Computed values

compound & space group & system & method & remark & substitution energy [eV] \\
\hline
gamma-Nb₄N₃ & - & Ag substituting for Nb (Ag_Nb) (5-fold site), 1 in 20 & DFT (r2SCAN) & - & 3.25 \\
SnHfS₃Te & P3m1 & Cl substituting for S (Cl_S) (site 1 of 3), 1 in 12 & r2SCAN+rVV10 & - & 0.22 \\
Ba3CaRu2O9 & P63/mmc & Cl substituting for O (next to 1 Ru), 1 in 18 & SevenNet-0 (machine-learned potential) & not the ground state & 0.60 \\
Al₃Cu₃NbTa & P4mm & Co substituting for Cu (Co_Cu) (next to 2 Al, 6 Cu, 2 Nb and 2 Ta), 1 in 12 & DFT (LDA) & doubtful: it includes the strain energy of another functional's geometry & -0.38 \\
Al₂Cu₃NiHf₂ & P3m1 & Sc substituting for Hf (Sc_Hf) (14-fold site), 1 in 8 & DFT (r2SCAN) & - & -0.09 \\
RuB₂ (ruthenium diboride) & Pmmn & Li substituting for Ru (Li_Ru), 1 in 8 & DFT-PBEsol & - & 2.32 \\
Nb₃S₄ & P6₃/m & P substituting for S (P_S) (6-fold site), 1 in 16 & r2SCAN+D3(BJ)-ATM & - & 0.74 \\
SnNi₂As & Pmmn & In substituting for Sn (In_Sn), 1 in 8 & hybrid DFT (HSE06) & - & 0.15 \\
TaHfBa₂O₆ & Fm-3m & Rb substituting for Ba (Rb_Ba), 1 in 8 & DFT-PBEsol & - & 0.95 \\
CoTa₂ & I4/mcm & Na substituting for Ta (Na_Ta), 1 in 16 & OFR2 & doubtful: it includes the strain energy of another functional's geometry & 3.72 \\
AlMn₂ & I4/mmm & Mg substituting for Mn (Mg_Mn), 1 in 18 & DFT (r2SCAN) & - & 1.89 \\
HfBa₂Se₄ & P2₁/m & Zr substituting for Hf (Zr_Hf), 1 in 4 & r2SCAN+rVV10 & - & -0.04 \\